First-principles data

Compound & System & Theory & Remark & Result \\
\hline
V_N + 2F defect close to the interface of SiO$_2$ on the polar faces of GaN & 1.3 Å into the GaN from interface 1, the Ga face, (0001), of GaN against SiO2 & r2SCAN & one site in one model; the defect moves or rebonds away from this site; includes a wider rearrangement of the stack; not checked against measurements & E$_b$ relative to 2 free F atoms (positive if bound), at fixed charge q = 0 9.03 eV; E$_b$ relative to 2 free F atoms (positive if bound), at fixed charge q = -1 9.60 eV; binding energy w.r.t. 2 gas-phase F atoms (positive when bound), Fermi level at the conduction band edge of GaN 9.49 eV \\
complex of one oxygen vacancy and 2 fluorine atoms near the a-HfO$_2$/a-InGaZnO$_4$ interface & 2.0 Å into the amorphous InGaZnO4 from interface 2 & HISS & one site in one model; not checked against measurements & E$_b$ relative to 2 free F atoms (positive if bound), at fixed charge q = 0 9.48 eV \\
O-vacancy–2F complex near the interface of an amorphous HfO$_2$ overlayer on monolayer MoS$_2$ & 1.1 Å into the amorphous HfO2 from interface 1 & r²SCAN+rVV10 & one site in one model; the defect moves or rebonds away from this site; a lower structure may be missing; not checked against measurements & binding energy (positive if bound) relative to 2 free F atoms (Fermi level at the VBM of monolayer MoS2) 6.89 eV; binding energy (positive if bound) relative to 2 free F atoms (Fermi level at mid-gap of monolayer MoS2) 8.62 eV; binding energy (positive if bound) relative to 2 free F atoms (Fermi level at the CBM of monolayer MoS2) 10.35 eV \\
an O vacancy with added 2 F near the interface of orthorhombic Hf0.5Zr0.5O2(100) on amorphous SiO2 & 5.7 Å into the amorphous SiO2 from interface 1 & r2SCAN & one site in one model; includes a wider rearrangement of the stack; not checked against measurements & binding energy (positive if bound) relative to 2 free F atoms (Fermi level at the VBM of orthorhombic Hf0.5Zr0.5O2) 6.96 eV; binding energy (positive if bound) relative to 2 free F atoms (Fermi level at mid-gap of orthorhombic Hf0.5Zr0.5O2) 11.41 eV \\
an O vacancy with added 2 F near the interface of HfO2/SiO2 on Si(001) (model 2) & 0.0 Å into the Si from interface 1, the upper (001) face of Si against SiO2 & HSE06 & one site in one model; not checked against measurements & E$_b$ relative to 2 free F atoms (positive if bound), at fixed charge q = 0 9.44 eV; binding energy of 2 F atoms with respect to free atoms, positive for bound, Fermi level at the Si valence-band edge 9.44 eV; E$_b$ relative to 2 isolated F atoms (E$_b$ > 0 if bound), E$_F$ at midgap of Si 9.44 eV; binding energy relative to 2 free F atoms (positive if bound), Fermi level at the CBM of Si 9.44 eV \\
V_O–2F complex near the interface of m-HfO$_2$(001) on a-SiO$_2$ & 1.5 Å into the monoclinic HfO2 from interface 1 & r2SCAN & one site in one model; not checked against measurements & E$_b$ relative to 2 free F atoms (positive if bound), at fixed charge q = 0 12.85 eV; E$_b$ relative to 2 free F atoms (positive if bound), at fixed charge q = -1 12.63 eV; binding energy (positive if bound) relative to 2 free F atoms (Fermi level at the CBM of monoclinic HfO2) 12.85 eV \\